Computed values

When an O atom (bonded to 1 In, 2 Ga and 1 Zn at 1.87 to 2.22 Å) in amorphous InGaZnO4 (cooled at 270 K/ps) (defect-free, quenched sample 5) is calculated with r²SCAN with semicore states (remark: such values missed their lab check; a learned potential made the glass), the ¹⁷O quadrupole coupling C_Q (eQV_zz/h) is 4.04 MHz.
When the boron-aluminum pair (B_Si–Al_Si) in alpha-quartz silicon dioxide [P3₂21] (charge -1, spin 1/2, about C1 symmetry, nucleus: B with 4 O at 1.43 to 1.53 Å, part of the defect, 1.53 Å from the atom with the most spin) is calculated with r²SCAN on HSE06 geometries (remark: HSE06, which gave the structure, may spread the hole too far), the nuclear quadrupole coupling constant of ¹¹B is 0.86 MHz and the atomic spin population (Voronoi partitioning) is -0.016 electrons.
We ran r²SCAN+rVV10//rev-vdW-DF2 on the reaction MoCp(CO)2(NO)* + O* → MoCp(CO)(NO)* + CO2* on Mo(111) (remark: the same calculation in rev-vdW-DF2 missed its lab check; a much lower path may exist; only an estimate, as no saddle converged) and found that its E_act vs. separately adsorbed reactants is 2.87 eV.
We ran RPA+rSE@PBEsol//r²SCAN+rVV10 on H2S adsorbed on amorphous Al2O3 with 7.2 F per nm² (coverage 0.90 per nm², intact) (remark: not checked against measurements; one small patch, and a learned potential made the glass; the surface is metastable, as it has a lower form; a bond of the surface opens) and found that its electronic adsorption energy ΔE_ads, exothermic negative is -0.87 eV.
When the gas-phase dissociative ionization e⁻ + MnI(CO)4 → MnI(CO)3⁺ + CO + 2 e⁻ is calculated with PBE0-D3(BJ)//ωB97X-D3(BJ) (remark: not checked against measurements), the minimum energy thermochemically required for the reaction at 0 K is 8.39 eV.
We ran transition-state theory on r²SCAN+rVV10 on the reaction Ru(tmm)(CO)3 → Ru(tmm)(CO)2* + CO* (Ru(tmm)(CO)3 = tricarbonyl(trimethylenemethane)ruthenium) at a full inhibitor layer of benzenethiol (bound by PhSH → C6H5S* + ½ H2; 2.8 per nm²), less one molecule per cell, on bare TiN(100) surface (cell footprint 1.78 nm², gas pressure set to 10 Pa) (remark: not checked against measurements; a spectator ligand has slipped on or left its metal; an unconfirmed saddle; its electronic state is in doubt; with estimated vibrations) and found that its Arrhenius activation energy referenced to the adsorbed state at 250 °C is 1.57 eV, its log10 of the prefactor of the reaction from the adsorbed state in s⁻¹ at 250 °C is 13.1, its log10[k(250 °C)/s⁻¹] for the adsorbed precursor state reacting is -2.0 and its log10(forward TOF / s⁻¹) at 250 °C, without the back reaction is -7.1.
We ran r²SCAN ΔSCF on r²SCAN+rVV10 geometries on an F atom (bonded to C; one of 3 alike) of intact adsorbed CF4 on bare m-HfO₂(1̄11) surface (surface coverage 0.76 nm⁻²) (remark: not checked against measurements) and found that its F 1s core-electron binding energy shift (ΔCEBE) relative to F bound to C in an isolated CF₄ molecule is -0.18 eV, its initial-state contribution to the F 1s core-level shift relative to F bonded to C in gas-phase CF₄ is 0.85 eV and its final-state effect on the F 1s core-electron binding energy shift from F bonded to C in gaseous CF₄ is -1.03 eV.
We ran PBEsol ΔSCF on HSE06 geometries on a Si atom (bonded to 4 O at 1.58 to 1.89 Å; 3.2 Å from the defect's centre; 2.3 Å into the amorphous SiO2 from the interface at the C face (000-1) of 4H-SiC) at an O vacancy (charge +2; 3.8 Å into the amorphous SiO2 from the interface at the C face (000-1) of 4H-SiC) in a stack of SiO₂ on the basal planes of 4H-SiC (remark: atoms' shifts narrowly missed their lab check; one small model of the interface; atoms move off their sites; a final state kept from drawing electrons into an empty level; the frozen core made Si's shifts 12% too large in test molecules) and found that its defect-induced shift in the Si 2p binding energy of the same atom is 1.56 eV, its initial-state part of the defect-induced Si 2p BE shift (same atom, with vs. without the defect) is 1.88 eV and its core-hole screening contribution to the Si 2p shift with respect to the same atom in the absence of the defect is -0.32 eV.
We ran ωB97M-V//ωB97X-D3(BJ) on the gas-phase dissociation SbOBr2⁻ → SbBr2 + O⁻ (remark: not checked against measurements) and found that its energy change on dissociation at 0 K is 5.49 eV.
We ran r2SCAN meta-GGA on gold in an interstitial position in beta-trisilicon tetranitride [P6₃/m] (most favourable atomic arrangement for each defect charge) (remark: not checked against measurements) and found that its V_rel (q = 0) is 5.5 Å³.
We ran r²SCAN+rVV10 on a single Ni adatom on monolayer MoS2 under 1.5% of biaxial tension (remark: this method missed its lab check on metal adatoms) and found that its atomic adsorption energy with respect to the isolated atom (negative means binding) is -3.331 eV.
When the gas-phase silylation reaction CuCl + SiH₄ → Cu(SiH₃) + HCl is calculated with transition-state theory with Eckart tunneling on PW6B95-D3(BJ)//ωB97X-D3(BJ) (remark: not checked against measurements), the log10(k_∞/cm³ molecule⁻¹ s⁻¹) at 100 °C is -23.1, the log10(k_∞/cm³ molecule⁻¹ s⁻¹) at 200 °C is -20.7, the log10(k_∞/cm³ molecule⁻¹ s⁻¹) at 300 °C is -19.1 and the log10(k_∞/cm³ molecule⁻¹ s⁻¹) at 400 °C is -17.9.